Computed values

| Compound | System | Functional | Remark | Quadrupole coupling C_Q of ¹⁷O [MHz] |
|---|---|---|---|---|
| reduced-density amorphous InGaZnO4 (ρ = 4.75 g cm⁻³) | O atom (bonded to 1 Ga and 2 Zn; 3.80 Å from the defect) at interstitial H (charge +1; as a hydroxyl; nearest metals In at 2.5 Å, In at 2.5 Å, Zn at 2.6 Å, In at 2.7 Å and In at 2.7 Å) | LAK on r2SCAN geometries | such values missed their lab check; a learned potential made the glass | 4.02 |